According to DFT-HSE06, LaZn3As3 [P63/mmc] has a calculated smallest direct band-gap energy Eg,dir of 1.25 eV.
At the DFT-r2SCAN level, B1 Ba1 O4 Y1 [P-6m2, #187] shows a net spin moment of 0.00 Bohr magnetons per atom.
At the r2SCAN0 level, ilmenite-type NaMgCl3 shows a calculated energy band gap of 8.03 eV.
According to r2SCAN+rVV10, Rb2In3Sb3Te [Cm] has a net spin moment of 0.00 Bohr magnetons per atom.
At the DFT-PBEsol level, Eu1 Li2 O4 Si1 [I-42m, #121] shows a Hubbard-I promotion energy of an f electron into empty conduction states of 2.8 eV.
At the DFT-r2SCAN level, (C6H2O2Cl2)(Br2) [P-1, #2] shows an E_form of -0.17 eV atom⁻¹.
According to DFT-HSE06, Sr2TaMoO6 [I4/m] has a calculated smallest direct band-gap energy Eg,dir of 2.17 eV and a mass per unit volume of 7.01 g/cm³.
According to DFT-HSE06, NaN5 [Cm] has a calculated energy band gap of 7.23 eV.
At the r2SCAN+rVV10 level, Au2 F21 Sc5 [P-1, #2] shows a mass per unit volume of 3.89 g/cm³ and an atomization energy per atom of 5.05 eV atom⁻¹.
According to DFT-r2SCAN, Sm2Rh2Sn [P4/mbm] has an E_form of -0.82 eV atom⁻¹.
At the r2SCANh level, Sr2LuTaO6 [Fm-3m] shows a calculated smallest direct band-gap energy Eg,dir of 4.96 eV, a mass per unit volume of 7.41 g/cm³ and an energy relative to competing phases of 50 meV per atom.
According to DFT-r2SCAN, half-Heusler LiMgBi has an average volume per atom of 25.8 Å³ per atom.
At the DFT-PBE level, Hf1 N1 Ni1 [P4/nmm, #129] shows an average volume per atom of 11.8 Å³ per atom.
At the DFT-r2SCAN level, Bi4 Cd1 La2 [P-4m2, #115] (no spin) shows a mass per unit volume of 8.87 g/cm³, an atomization energy per atom of 3.34 eV atom⁻¹ and a total DOS at the Fermi energy of 0.38 per eV per atom.
At the r2SCAN+rVV10 level, Br1 Zr1 [P-3m1, #164] (remark: the magnetic order is undecided) shows a net spin moment of 0.07 Bohr magnetons per atom.
According to DFT-r2SCAN, F6 Hf1 Na1 Rb1 [P4/nmm, #129] has an E_form of -3.67 eV atom⁻¹.